Computed values

crystal; space group; theory; remark; highest phonon wavenumber at q = 0 (without LO–TO splitting) [1/cm]
ScAlO3; R-3; PBEsol; without LO-TO splitting; 724